Calculated properties

r²SCAN+SOC run on CaMnF₆ (P312) finished: theoretical band gap = 3.32 eV
HSE12 run on MnRuZn4 (Immm) (remark: not the ground state) finished: volume = 14.2 Å³ per atom
PET-OMat-S (machine-learned potential) run on Y₃Sc₂SiTe₅ (C2/m), +0.8% biaxial strain parallel to (010) finished: volume = 30.0 Å³ per atom
rev-vdW-DF2 run on Pb₂SeBr₂ (R3̄m) (remark: without LO-TO splitting) finished: highest zone-center phonon = 138 cm⁻¹
GGA-PBEsol run on CaPt₂AlSn (P4/nmm), -1% uniaxial deformation along [110] finished: density of states within about 0.2 eV of the Fermi level = 0.543 states/eV per atom, energy relative to the unstrained cell = 0.282 meV/atom, uniaxial stress, positive in tension = -0.562 GPa
GGA-PBEsol run on NaCl-type ZnTe finished: density of states within about 0.2 eV of the Fermi level = 0.504 states/eV per atom, shear modulus (Hill average) = 26.13 GPa, Young's modulus (Hill average) = 69.14 GPa, elastic constant C11 = 119.3 GPa, elastic constant C12 = 38.06 GPa, elastic constant C44 = 19.29 GPa; vs experiment: ZnTe (F-43m): shear modulus = 23.5 GPa, Young's modulus = 60 GPa (polycrystal, 298 K)
MS-PBEl run on InGa₂BSb₄ (P4̄m2) (remark: doubtful: it includes the strain energy of another functional's geometry) finished: formation energy = 0.13 eV per atom
PET-OMAD-S (machine-learned potential) run on Ga₇P₂AsSb₄ (R3m) finished: shear modulus (Hill average) = 30.33 GPa, Young's modulus (Hill average) = 77.20 GPa, elastic constant C11 = 101.2 GPa, elastic constant C12 = 35.68 GPa, elastic constant C13 = 30.61 GPa, elastic constant C33 = 113.3 GPa
SevenNet-l3i5 (machine-learned potential) run on RuNi₄Al₅ (P4/mmm) finished: shear modulus (Hill average) = 47.24 GPa, Young's modulus (Hill average) = 129.2 GPa, elastic constant C11 = 201.0 GPa, elastic constant C12 = 145.9 GPa, elastic constant C13 = 139.3 GPa, elastic constant C33 = 210.3 GPa
r²SCAN run on Ca₃HfTiO₇ (I4mm), under an applied pressure of 16 GPa finished: volume = 11.9 Å³ per atom
MGGAC run on RaSb₂O₆ (P3̄1m) finished: electron effective mass = 0.41 electron masses
HSE run on NiAs-type NbS (P63/mmc), at 7.5 GPa finished: density of states within about 0.2 eV of the Fermi level = 0.521 states/eV per atom, mean Fermi velocity = 6.746 10⁵ m/s
rMS-RPBEl run on CoFe (C2/m) (remark: doubtful) finished: magnetic moment = 1.99 μB per atom; vs experiment: CoFe (phase not stated): saturation moment per atom = 2.4 μB (293 K)
HSE run on CsVCl₆ (R3̄m) finished: lattice constant a = 6.902 Å, lattice constant c = 18.71 Å, density = 2.559 g/cm³, mean distance to the nearest neighbour = 2.454 Å, shortest distance from V to another atom = 2.247 Å
HSE run on In3Al2Sb2As3 (Imm2), +1% biaxial strain in the (010) plane finished: theoretical band gap = 0.64 eV
MACE-MPA-0 (machine-learned potential) run on BiAlPAs (Cm) finished: formation energy = -0.12 eV per atom